First-principles data

At the HSE06 with spin–orbit coupling level, the Sn0.0625Ge0.9375/GaSb0.5As0.5 heterojunction, pseudomorphic on In0.2Ga0.8As(110) shows a valence band offset ΔE_v (positive if lower in the second layer) of 0.115 eV, a calculated E_g(first layer) of 0.370 eV and a calculated E_g(second layer) of 0.845 eV. At the r2SCAN+rVV10 level, a Fm-3m Pt(111)/P6_3/mmc MoTe2(0001) junction, lattice match 2 (remark: this method failed a lab check: work of separation) shows a work of separation W_sep of 1.36 J/m². At the r2SCAN+rVV10 with HSE06 band edges level, Fm-3m KF(100) on Pbca PdSe2(001) shows a valence band offset ΔE_v (positive if lower in the substrate) of -2.92 eV. According to r2SCAN+rVV10, a F-43m YNiBi(110)/F-43m YPtSb(110) junction, lattice match 3 has a work of separation W_sep of 1.75 J/m², a minimum interfacial distance of 2.69 Å and an interface dipole of -0.171 eV. At the r2SCAN+rVV10 with HSE06 band edges level, the P6_3/mmc Hf(10-10)/P6_3mc GaN(10-10) contact (remark: this method failed a lab check: a barrier's change between two metals on one substrate) shows an E_c − E_F at the interface of 1.08 eV and an E_F − E_v at the interface of 2.12 eV. At the a dielectric-dependent hybrid with spin–orbit coupling level, the BiLuO3/CaSnO3 heterojunction, pseudomorphic on LaScO3(001) shows a valence band offset ΔE_v (positive if lower in the second layer) of 1.78 eV, a calculated E_g(first layer) of 3.56 eV and a calculated E_g(second layer) of 4.53 eV. According to r2SCAN+rVV10 with HSE06 band edges, R-3c Al2O3(01-12) with a P-1 Ca2V2O7(100) overlayer has a valence band offset ΔE_v (positive if lower in the substrate) of -0.0152 eV and a conduction band offset ΔE_c (positive if lower in the substrate) of -3.70 eV. At the r2SCAN meta-GGA level, trigonal Ta2N (tantalum heminitride) in P-3m1 (nonmagnetic calculation) shows an E_form of -0.9 eV/atom. As measured, Ta2N (phase not stated) has a formation enthalpy of -270.9 kJ/mol (298 K). At the r2SCAN+rVV10 level, CrB-type scandium monosilicide (partner: GaN(10-10), face: (1 1 1)) shows an interfacial adhesion work with GaN(10−10) computed using r2SCAN+rVV10 of 1.88 J/m², a wetting ratio W_ad/2γ with GaN(10−10) (r²SCAN+rVV10) of 0.64 and an excess energy per unit area of the interface with GaN(10−10) (r²SCAN with rVV10 nonlocal correlation) of 1.68 J/m². According to r2SCAN+rVV10 with HSE06 band edges, monolayer WSe2 on NbN(100) (remark: this method failed a lab check: a barrier's change between two contacts, against spectra) has an E_c − E_F at the interface of 0.327 eV and an E_F − E_v at the interface of 1.42 eV. According to r2SCAN+rVV10, the TaS2–ML α-In2Se3 (octahedral In down) interface has an ideal work of separation (unrelaxed) of 0.252 J/m², an interfacial spacing of 3.33 Å, a WF of the contact of 6.13 eV and a VL shift on addition of the two-dimensional layer of -1.46 eV. According to r2SCAN+rVV10, a P6_3/mmc PtSn(10-11)/P4_2/mnm TiO2(100) junction has a minimum interfacial distance of 2.06 Å and an interface dipole of -0.606 eV.